DFT results

Q: What does HISS give for N on O's site in amorphous InGaZnO4 of low density (5.53 g/cm³) (at an O site originally bonded to In at 2.13 Å, In at 2.16 Å, In at 2.22 Å, In at 2.34 Å) (remark: a learned potential made the glass; not checked against measurements, and a related check on crystals missed; a single hole may be bound too weakly; one site in one model)?
A: The effective Hubbard correlation energy U of the defect is 0.29 eV.